Simulation summary

We ran PET-OMAD-S (machine-learned potential) on C2 Ta1 Zr1 (#123) and found that its Debye temperature from elastic constants is 570.7 K.
When Cu1 Ir1 (#187) is calculated with GGA-PBEsol, the Debye temperature from elastic constants is 344.3 K.
When Sc2AlInO6 (Cm) is calculated with MACE-MPA-0 (machine-learned potential), the Debye temperature from elastic constants is 503.2 K.
When Al1 As3 In4 P2 (#5) is calculated with PET-OMAD-S (machine-learned potential), the Debye temperature from elastic constants is 269.7 K.